We ran GFN1-xTB (tight binding) on ordered Ga₀.₇₅Al₀.₂₅P (Cm) (-1.5% isotropic strain within the (001) plane) and found that its energy relative to the unstrained cell is 4.097 meV/atom and its mean in-plane stress, positive in tension is -2.018 GPa.

We ran DFT (PBEsol) on Ni₃O₄ (Fd3̄m) (+1% isotropic strain within the (001) plane) and found that its volume is 9.2 Å³ per atom.

We ran DFT (PBEsol) on SnGe₂S₃ (P3m1) and found that its energy of formation is -0.34 eV per atom.

When BaCd₂CSe (P3m1) (-1% isotropic strain within the (0001) plane) is calculated with DFT-LDA, the computed band gap is 0.15 eV.

We ran DFT (PBEsol) on NaCuSe (P4/nmm) (+2.4% uniaxial strain along [110]) (remark: doubtful) and found that its uniaxial stress, positive in tension is 0.827 GPa.

We ran PBE+D3(BJ) on In₄Al₄NP₇ (Cm) and found that its volume is 21.5 Å³ per atom.

We ran PET-OMAD-S (machine-learned potential) on ordered W₀.₇₅Mo₀.₂₅O₃ (I4mm) and found that its volume is 13.9 Å³ per atom.

When disodium metasilicate (Na₂SiO₃) (Cmc2₁) is calculated with SevenNet-l3i5 (machine-learned potential), the energy of formation is -2.36 eV per atom. In experiments on it, the formation enthalpy is -1554.9 kJ/mol (298 K).

We ran MACE-MPA-0 (machine-learned potential) on ordered W₀.₅Mo₀.₅ (Cmmm) (uniaxial strain ∥ [001]: +1%) and found that its lowest optical phonon at the zone centre (negative if imaginary) is 150.3 cm⁻¹.

When ordered AlP₀.₅As₀.₅ (P3m1) is calculated with RPBE, the hole mass (harmonic mean over directions) is 0.348 m_e.

We ran DFT (PBE) on ScCuMn₂S₄ (P4/mmm) and found that its volume is 16.2 Å³ per atom.

We ran DFT (PBE) on ordered In₀.₇₅Ga₀.₂₅As (Amm2) (under an applied pressure of 4 GPa) and found that its volume is 26.3 Å³ per atom.